Computed values

compound; space group; method; remark; hole mass (harmonic mean over directions) [m_e]
PbBe₇S₅Se₃; P3m1; DFT-HSE06; doubtful: the gap is so narrow that the bands may be inverted; 0.549